## InGaZnO4 (amorphous, low density, 4.75 g/cm³), O atom (bonded to 1 In and 2 Zn; 2.32 Å from the defect) at interstitial H (charge +1; as a hydroxyl; nearest metals Zn at 2.4 Å, Ga at 2.5 Å, Zn at 2.7 Å, Zn at 3.3 Å and Zn at 3.3 Å)
r2SCAN meta-GGA results
remark: such values missed their lab check; a learned potential made the glass; includes a lasting rearrangement of the glass
nuclear quadrupole coupling constant C_Q of ¹⁷O: 4.52 MHz
quadrupolar asymmetry parameter η_Q: 0.24